Computed values

NbCo3Si2 (space group P4/mmm)
functional: r²SCAN
D(E) averaged from about 0.2 eV below to about 0.2 eV above EF: 0.409 states/eV per atom
spin polarisation of the electronic states near the Fermi level: 42.98 %
largest atomic spin magnetic moment: 0.660 μB

Zr₅Te₄ (space group I4/m, #87), +1.6% (001) biaxial strain, out-of-plane dimension fixed
functional: r²SCAN
D(E) averaged from about 0.2 eV below to about 0.2 eV above EF: 0.629 states/eV per atom
energy relative to the unstrained structure: 6.512 meV atom⁻¹
mean in-plane stress σ∥ (positive = tensile): 2.483 GPa

PdNi₂B (space group Cmcm, #63), ε_biax = +1% in the (001) plane
functional: BLYP
D(E) averaged from about 0.2 eV below to about 0.2 eV above EF: 0.621 states/eV per atom

W₄Mn₃ (space group R3̄m, #166)
functional: r²SCAN
remark: doubtful
D(E) averaged from about 0.2 eV below to about 0.2 eV above EF: 0.677 states/eV per atom
spin polarisation of the electronic states near the Fermi level: -12.30 %
largest atomic spin magnetic moment: 3.311 μB

ordered TiSi₀.₅Ge₀.₅ (space group C2/m, #12), ε_biax = +0.5% in the (100) plane
functional: r²SCAN
D(E) averaged from about 0.2 eV below to about 0.2 eV above EF: 0.515 states/eV per atom

LaYCu2Si2 (space group P-3m1)
functional: BEEF-vdW
D(E) averaged from about 0.2 eV below to about 0.2 eV above EF: 0.319 states/eV per atom

V3PdN (space group Pm-3m)
functional: DFT-LDA
D(E) averaged from about 0.2 eV below to about 0.2 eV above EF: 0.945 states/eV per atom

Cs₂Cd₂AsBi (space group P4mm, #99)
functional: revTPSS
D(E) averaged from about 0.2 eV below to about 0.2 eV above EF: 0.072 states/eV per atom

RuCo₃GeSi₃ (space group R3, #146)
functional: GGA-PBEsol
D(E) averaged from about 0.2 eV below to about 0.2 eV above EF: 0.613 states/eV per atom
spin polarisation of the electronic states near the Fermi level: -39.98 %
largest atomic spin magnetic moment: 0.272 μB

Co4Al2Si3Ge (space group Cm), at 5 GPa
functional: r²SCAN
D(E) averaged from about 0.2 eV below to about 0.2 eV above EF: 0.282 states/eV per atom

RhGe₂ (space group Fm3̄m, #225)
functional: GGA-PBEsol
D(E) averaged from about 0.2 eV below to about 0.2 eV above EF: 0.412 states/eV per atom
average Fermi velocity: 7.473 10⁵ m/s
modulus of rigidity (Hill average): 18.56 GPa
aggregate Young's modulus Y (VRH): 53.33 GPa
elastic stiffness coefficient c11: 162.0 GPa
elastic stiffness coefficient c12: 130.0 GPa

In₂AlAs₂Sb (space group P3̄m1, #164)
functional: DFT-LDA
D(E) averaged from about 0.2 eV below to about 0.2 eV above EF: 0.471 states/eV per atom